Calculated properties

According to RPBE//rev-vdW-DF2, PtO(MeCp) adsorbed on Pt(111) (remark: the same calculation in rev-vdW-DF2 missed its lab check; an adsorbate's ring lies on the surface, and has nearly left its metal) has an energy of formation from Pt(s), CH₄(g), H₂O(g) and H₂(g) of 9.40 eV.
At the r2SCAN on r2SCAN+rVV10 geometries level, the reaction Hf-O + H2 → Hf-H + H-O of one molecule with one Hf-O bond in Hf₂Si₂O₅N₂ in the amorphous state (at one 2.11 Å bond picked as typical, with the attacked Hf bonded to 4 O and 2 N, and the leaving O to 1 Si and 2 Hf at angles of 97° and 100° to the bond) (remark: not checked against measurements; a learned potential made the glass; other bonds change too; the search is unsure in glasses with a metal) shows a pre-reaction complex (PRC) formation energy from the free gas molecule and the empty glass host of 0.44 eV.
At the B3LYP-D4/C-PCM level, the fourth intermediate in the aqueous cleavage of the Si-O bond of SiF3-OAl(OH)3⁻ (a cluster model of a silicate of Al) by water (3 further explicit waters, in pure water, associative path; at this point: adduct) shows an internuclear distance of the scissile Si–O bond to the leaving group of 1.850 Å.
At the RPBE//r2SCAN+rVV10 level, the ligand transfer F* + Si(CH3)3(NMe2) → NMe2* + SiF(CH3)3, which hands NMe2 to a top Zr atom (originally bonded to 5 F and 3 O) on fluorinated m-ZrO₂(1̄11) with 18.0 F/nm² (1.33 nm² cell) (remark: r2SCAN+rVV10 missed its lab check on barriers; a lower path may exist; the starting site has a lower form; the surface is metastable, as it has a lower form) shows an E(TS) − E(adsorbed state) of 1.37 eV, an energy of the transition state relative to the isolated reactants of 1.86 eV, a reverse activation barrier relative to the adsorbed products of 1.55 eV and an overall barrier including desorption (largest rise from any state to a later one) of 1.86 eV.
According to transition-state theory on RPBE with r2SCAN+rVV10's prefactor, a lone W adatom on the Si-alloyed Cu(111) surface, with Si in 25% of top-layer sites (remark: not checked against measurements; functionals disagree on its spin; the added element's arrangement is assumed) has a hopping rate per path in the easiest direction at 25 °C of 4.4e-06 s⁻¹, a hopping rate per path in the easiest direction at 100 °C of 0.019 s⁻¹, a hopping rate per path in the easiest direction at 250 °C of 280 s⁻¹ and a hopping rate per path in the easiest direction at 400 °C of 56000 s⁻¹.
At the r2SCAN meta-GGA level, an O atom (bonded to 4 Zn; 3.00 Å from the defect) at interstitial H (charge -1; as H on metal; nearest metals Zn at 1.6 Å, Ga at 1.7 Å, Ga at 3.1 Å, Zn at 3.2 Å and Zn at 3.4 Å) in gallium zinc oxide (amorphous, 1 Ga per 5 Zn) (remark: such values missed their lab check; a learned potential made the glass; usually not the lowest form at this charge; the sign means little, as η is near 1) shows a C_Q (e²qQ/h) of ¹⁷O of 3.31 MHz and an asymmetry parameter η of the electric field gradient tensor of 0.90.
According to DFT (PBEsol), the band of the antisymmetric deformation of CH3 bonded to O (6 modes per cell) at the reacting site after the step Hf-O-H* + Ti(OMe)4 → Hf-O-Ti(OMe)3* + MeOH (earlier: HfCl4 binds at O-H and loses Cl as HCl, then H2O replaces the grafted group's Cl with OH, releasing HCl (three times)) on α-cristobalite SiO₂(101) slab bearing 4.9 single silanols (≡Si-OH) per square nanometer of surface (1.6 nm² cell) (remark: such values missed their lab check in r2SCAN+rVV10; the product may have lower forms) has an intensity-weighted band center in the harmonic approximation of 1415 1/cm.
According to rev-vdW-DF2, the reaction SiCl2OC(CH3)(CHC(CH3)(O))* → SiClOC(CH3)(CHC(CH3)(O))* + Cl* on Sc/Si-terminated ScSi(010) (axes c < a < b) (remark: not checked against measurements) has a surface reaction energy ΔE, each adsorbate in its own cell of -1.19 eV.
According to binary-encounter-Bethe (BEB) theory on G0W0 levels//ωB97X-D3(BJ), gaseous Mo(NtBu)Me2 (name: (tert-butylimido)dimethylmolybdenum) (remark: not checked against measurements) has a maximum total electron-impact ionization cross section of 27.1 Å² and an electron kinetic energy at the ionisation cross-section peak (E_peak) of 70 eV.
At the HSE06 ΔSCF on r2SCAN+rVV10 geometries level, a Cl atom (in Cl5W; bonded to W; Cl-W 2.28 Å; one of 2 alike) of reacted WCl6 (split into Cl5W (on Hf and O) and Cl (on Hf)) on hydroxylated monoclinic HfO2(-111), with 2.3 terminal OH and 2.3 bridging OH per nm² (coverage 0.76 per nm²) (remark: not checked against measurements; other products may be lower; less sure, as electrons probably drifted into a level that the hole pulls down) shows a Cl 2p3/2 BE shift (reference: Cl attached to W in WCl₆ vapor) of -1.24 eV.
At the DD-r2SCAN level, the Hf_Al-Sc_Al complex in AlN (in its lowest form at each charge) (remark: not checked against measurements) shows a defect relaxation volume for q = 0 of 16.7 Å^3, a slope of the defect formation energy versus biaxial strain in the (001) plane (tensile positive) for charge state 0 of -385 meV/%, a minimum ∂E_form/∂ε over orientations, uniaxial tension along [100] with lateral relaxation, charge state 0 of -151 meV/% and a strain derivative of the defect formation energy for uniaxial stress along [100] (tensile strain positive), charge state 0, maximum over defect orientations of -118 meV/%.
At the harmonic transition-state theory on rev-vdW-DF2 level, the reaction Ru(chd)(CO)3* → Ru(cyclo[CH2CHCHCHCHCH])(CO)3* + H* on Al-terminated RuAl(100) precovered with 1.2 chd per nm² (1.61 nm² cell, chd: 1,3-cyclohexadiene) (remark: this method missed its lab check on clean surfaces' barriers; any barrier to entering the layer is left out; may be too fast, as any rise to the separated fragments isn't counted) shows a log10 of the probability of reaction per impinging gas molecule at 300 °C, provided the layer does not block it of -3.5.
According to r2SCAN+rVV10, Sr single atom on defective free-standing 1H-MoSe₂ monolayer with a four-atom vacancy (1 Mo + 3 neighbouring Se) cut from the upper side (where it lands from above, in a periodic sheet of 77 atoms) has a highest occupied eigenvalue aligned to the electrostatic vacuum potential on the atom's side of -4.39 eV and a LUMO energy relative to the vacuum level on the atom's side of -4.01 eV.
At the DFT (PBEsol) level, GB diffusion of O in the Σ5 (210)[001] symmetric tilt GB of fcc Ir (remark: the same calculation in r2SCAN missed its lab check) shows an Arrhenius activation energy for diffusion along [001], including any point-defect formation term of 1.18 eV, an Arrhenius activation energy for diffusion along [12̄0], including any point-defect formation term of 1.18 eV, a change in diffusion activation energy from bulk to boundary (direction of lowest activation energy) of -1.47 eV and a difference between grain-boundary and bulk activation energies plus segregation energy (lowest-barrier direction) of -3.03 eV.
According to rev-vdW-DF2//r2SCAN+rVV10, the removal of one surface atom as CCl(g) on diamond(100)-(2×1), with one H on each dimer atom, after replacing 11.9 H per nm² by Cl (1.01 nm² cell) (remark: not checked against measurements; an upper bound) has a ΔE_removal at the most favorable site found, with any ligands drawn from the surface of 7.03 eV.
At the DD-RSH-CAM level, the point defect Re_Dy in cubic Dy₂O₃ (on the 8a site with 6 O neighbours at a mean 2.28 Å) (remark: spin-orbit coupling matters here, and is left out; less sure for a partly filled d or f shell; the host's gap may be too wide) shows a transition level ε(3+/4+) measured from the VBM of 1.57 eV, a transition level ε(3+/4+) measured down from the CBM of 5.16 eV, a transition level ε(2+/3+) measured from the VBM of 2.38 eV, a transition level ε(2+/3+) measured down from the CBM of 4.35 eV, a transition level ε(+/2+) measured from the VBM of 2.97 eV and a transition level ε(+/2+) measured down from the CBM of 3.76 eV.
According to HSE06 on r2SCAN geometries, an O atom (bonded to 3 In and 1 Ga; to 2 In and 1 Ga without the defect; 3.31 Å from the defect) at an O vacancy holding one H (charge -1; as H on metal; the missing O was bonded to 2 In and 1 Ga; nearest metals In at 1.9 Å, In at 2.0 Å, Ga at 2.8 Å, In at 3.4 Å and In at 3.4 Å) in indium gallium oxide (amorphous, 2 In per 1 Ga) (remark: such values missed their lab check; a learned potential made the glass; it may ionize in a larger cell; metals trap two of the electrons, and in HSE06 such forms are almost never as stable as charge +1; includes a lasting rearrangement of the glass) has a C_Q (e²qQ/h) of ¹⁷O of -4.69 MHz.
According to rev-vdW-DF2, the cyclo[CH₂CH₂CHCHCH](ad) → HCp(ad) + H(ad) step on the mixed Si/Ti termination of Ti₅Si₃(0001) (remark: this method missed its lab check; the program warned about an electronic state) has an activation energy from the adsorbed reactant of 0.80 eV.
According to RPBE//r2SCAN+rVV10, the reaction NH2(surface) + 1/2 Cl2(g) → Cl(surface) + 1/2 N2(g) + H2(g) on β-Si₃N₄(101̄0) with 4.5 NH₂ and 4.5 NH per nm², after replacing 0.8 NH₂ per nm² by Cl (1.32 nm² cell) (remark: not checked against measurements) has an average ΔE of reaction over the coverage range from zero to the present coverage of -0.46 eV.
According to r2SCAN meta-GGA, an In atom (bonded to 6 O; 3.33 Å from the defect) at interstitial H (charge -1; as H on metal; nearest metals Ga at 1.6 Å, In at 2.8 Å, In at 3.1 Å, In at 3.3 Å and Ga at 3.3 Å) in amorphous In-Ga-Zn oxide (In:Ga:Zn = 4:1:1) (remark: not checked against measurements; a learned potential made the glass; usually not the lowest form at this charge; without the cell's charged background, about 0.2 eV higher per unit of positive charge; with the core hole its sign may differ) has an initial-state In 1s binding energy relative to the average for indium in the defect-free film of -0.11 eV and an initial-state In 1s core-level binding energy shift relative to the same atom in the defect-free structure of -0.12 eV.
At the r2SCAN-D4/SMD//B3LYP-D4 level, SiF₃-Si(GeH₃)₃ as a SiGe cluster model, Si-Si bond oxidized by HO₂⁻(aq) (3 further explicit waters, etchant at 1 mol/L, multistep oxidation) (remark: this method missed its lab check; another path, with a much lower barrier, may be taken instead) shows a Gibbs energy of activation at 25 °C taken as the largest increase from the reactants or any preceding minimum of 27.1 kJ/mol and a log10 k (Eyring, per bond, k in s⁻¹, 25 °C, 1 M etchant) of 8.0.
At the binary-encounter-Bethe (BEB) theory on G0W0 levels//ωB97X-D3(BJ) level, gaseous AsH2Ph (name: phenylarsine) (remark: not checked against measurements) shows an electron kinetic energy at the ionisation cross-section peak (E_peak) of 67 eV.
At the r2SCAN+rVV10//rev-vdW-DF2 level, decomposition of adsorbed CHCHCHCCH to adsorbed CHCCH and adsorbed C₂H₂ on Co/Si-terminated CoSi₂(110) (remark: not checked against measurements) shows a surface reaction energy ΔE, each adsorbate in its own cell of 0.72 eV.
According to RPBE//r2SCAN+rVV10, the reaction H* + H* → H2(g) (recombinative desorption) at two neighbouring top atoms (N-H and N-H) on H/InN(0001̄) (H on three top atoms in four, 1.30 nm² cell) (remark: r2SCAN+rVV10 missed its lab check on barriers; a spin crossing wasn't calculated) has an E_a of 4.78 eV.
According to r2SCAN+rVV10, the band of the O-H stretch of OH bonded to Ga (one mode per cell) at the reacting site after the step O-H* + O-AlMe2* → (O)2AlMe* + CH4 (earlier: AlMe3 monomer binds at O-H and loses Me as CH4) on amorphous InGaZnO₄ surface with 6.9 OH groups per nm² (1.2 nm² cell) (remark: one small patch, and a learned potential made the glass; the product may have lower forms) has an avg. bond length (stretching bonds) of 0.962 Å.
According to HSE06 on r2SCAN geometries, an O atom (bonded to 3 Ga; 2.75 Å from the defect) at interstitial H (charge +1; as a hydroxyl; nearest metals Ga at 2.4 Å, Ga at 2.7 Å, Ga at 3.1 Å, Ga at 3.3 Å and Ga at 3.3 Å) in Ga₂O₃ in the amorphous state (remark: such values missed their lab check; a learned potential made the glass) has a C_Q (e²qQ/h) of ¹⁷O of 6.32 MHz.
At the r2SCAN + T-matrix and Boltzmann transport level, the point defect Mo_B in cubic AsB (neutral, 1 unpaired electron) (remark: this method missed its lab check; leaves out scattering by the defect's spin or reorientation; rough, as its electronic state depends on the k-points) shows a concentration of defects at which the phonon thermal conductivity at 300 K falls by 10% of 4e+17 cm⁻³ and a concentration of defects at which the phonon thermal conductivity at 300 K falls by 50% of 4.3e+18 cm⁻³.
According to RPBE//rev-vdW-DF2, the reaction CH3OH* → CH2OH* + H* on Mo(110) precovered with 5.3 Cl per nm² (1.12 nm² cell) (remark: the layer rearranges into a higher form than its reference, and a lower one may exist; the barrier may be too high, as the path starts above the reactants' lowest state) has a reverse barrier referenced to the products adsorbed separately of 0.88 eV.
According to r2SCAN+rVV10, SiHMe3 adsorbed on Si0.5Ge0.5(100), with OH on each dimer's Si and H on its Ge, on alternate sides of the row (coverage 0.82 per nm², intact) (remark: not checked against measurements; one random arrangement of the alloy; at best metastable, as a reacted form is lower in r2SCAN+rVV10) has a ΔE_ads (negative means binding) of -0.42 eV.
At the rev-vdW-DF2 on r2SCAN+rVV10 geometries level, the reaction S-S + H2O → S-OH + H-S of one molecule with one S-S bond in amorphous GeS2 (at one 2.06 Å bond picked as typical, with the attacked S bonded to 1 S and 1 Ge, and the leaving S to 1 S and 1 Ge at an angle of 102° to the bond) (remark: the same calculation in r2SCAN+rVV10 missed its lab check on reaction energies; a learned potential made the glass) shows a reaction energy relative to the gas-phase molecule and the pristine glass (negative = exothermic) of 0.65 eV.
At the rev-vdW-DF2 level, the reaction Al(N(CH3)2)2(CH3)* → Al(N(CH3)2)(CH3)* + N(CH3)2* on Al-terminated Al3Ti(110) precovered with 8.6 C per nm² (1.4 nm² cell) (remark: this method puts whole depositions too far uphill; the surface itself rearranges; the layer rearranges into a lower form than its reference; the layer has a lower arrangement that the search missed; may include a further rebuilding of the surface) shows a surface reaction energy ΔE, each adsorbate in its own cell of -0.22 eV.
At the HISS level, N_O defect near the interface between amorphous Al₂O₃ and the amorphous InGa₃Zn₂O₈ beneath it (0.2 Å into the amorphous InGa3Zn2O8 from interface 1) (remark: one site in one model; a nearby site is lower; a lower state of another sort isn't counted; includes a wider rearrangement of the stack; an unsure charge correction; the same calculation in HSE06 missed its lab check) shows a defect level (+5/+4) above E_V of a-InGa₃Zn₂O₈ of 1.72 eV and a defect level (+4/+3) above E_V of a-InGa₃Zn₂O₈ of 2.24 eV.